Computed values

rSCAN gives AlAs2Ga3NP (No. 8) (remark: doubtful: it includes the strain energy of another functional's geometry) an energy of mixing ΔE_mix (reference states: Ga4NPAs2 and Al4NPAs2, both in space group I-42m) of -1.096 meV per atom.